Relaxed structures from a DFT study of the aqueous cleavage of the Si-N bond of Si(NH2)2F-NHSiH3 (a cluster model of silicon nitride) by OH⁻; 2 further explicit waters

They can include metastable forms and fragments. Learned potentials proposed many of the starting structures.

An intermediate (1 F, 13 H, 3 N, 3 O and 2 Si atoms, charge -1, singlet), relaxed in B3LYP-D4 in a continuum of water:
22
pbc="F F F"
N 0.308 -0.043 -1.559
Si 0.127 0.065 0.466
N -1.147 1.239 0.226
F -0.009 0.187 2.184
N 1.813 0.492 0.572
Si 2.664 0.885 2.018
O -0.31 -1.539 0.479
O -1.645 -2.125 -1.676
O -3.378 -0.353 -0.743
H -0.455 -0.63 -1.938
H 1.175 -0.515 -1.831
H -1.113 1.852 -0.587
H -1.407 1.786 1.044
H 2.367 0.544 -0.28
H 4.061 1.217 1.622
H 2.739 -0.229 3
H 2.117 2.067 2.736
H 0.301 0.857 -2.047
H -0.806 -1.87 -0.346
H -1.894 -3.04 -1.869
H -2.809 -1.089 -1.131
H -2.7 0.241 -0.341
